Simulation summary

We ran r2SCAN meta-GGA on the point defect Pt_Pd (site 1 of 3) in Mg2Pd8Zn (space group P4/mmm, #123) (site fraction 1/32) and found that its near-Fermi-level density of states (DOS, window half-width ≈ 0.4 eV) is 0.678 states/eV per atom.